Simulation summary

r2SCAN+rVV10, for its lowest face gives ZrTe₃ in No. 11 a surface energy of 0.20 J/m² and a work function of 5.01 eV. r2SCAN+rVV10, for its lowest face gives ThSbN in No. 129 a surface energy of 0.86 J/m² and a work function of 3.80 eV.